DFT results

We ran optB88-vdW on monoclinic LaBi6SbS12 [P21/m, no. 11] and found that its magnetization M is 0.0 μB/atom.
When rhombohedral SnS [R3, no. 146] is calculated with r²SCAN+rVV10, the ρ is 4.97 g/cm³, the formation energy ΔEcp relative to the most competing phases is 64 meV atom⁻¹ and the cohesion energy is 3.73 eV atom⁻¹. When SnS (Pnma) is measured, the cohesive energy is 3.53 eV per atom (heats of formation). When SnS (herzenbergite, GeS type, Pnma) is measured, the density is 5.197 g/cm³ (298 K, X-ray diffraction).
When monoclinic NaLi5BeTe4 [C2/c, no. 15] is calculated with r²SCAN, over all directions, the electron effective mass m* is 0.52 m_0.
We ran DFT-r2SCAN on an interstitial Ag atom in orthorhombic Lu2Cr3O12 [Pbcn, no. 60] and found that its binding energy Eb of one inserted Ag atom is -0.75 eV, its relaxation volume of one Ag interstitial is 1.0 Å³ and its change in total magnetization of the cell upon insertion of one Ag atom is 1 μB.
When Sc2Hf2CN3 [R-3m] is calculated with DFT-r2SCAN, the shear modulus of elasticity is 187 GPa and the Young modulus is 442 GPa.
We ran DFT-r2SCAN on the (1-10) surface plane of triclinic LuY2CuO6 [P-1, no. 2] and found that its surface formation energy is 1.0 J m⁻².
When orthorhombic MnB2 [Pnma, no. 62] is calculated with DFT-r2SCAN, the maximum magnetic moment on an individual atom is 1.06 μB, the μ0M is 0.51 T, the abs((N_↑ − N_↓)/(N_↑ + N_↓)) at EF is 12 % and the energy of the lowest non-ferromagnetic order relative to the ferromagnetic state is 40 meV per magnetic atom. Experimentally, MnB2 (AlB2 type, P6/mmm) has a saturation moment per atom of 0.0633 μB. Experimentally, MnB2 (P6/mmm) has an ordered moment of 2.6 μB (for Mn, 77 K).
We ran DFT-r2SCAN on the (001) surface plane of tetragonal Ca2Sn5Te8 [P4/mmm, no. 123] and found that its surface formation energy is 0.1 J m⁻².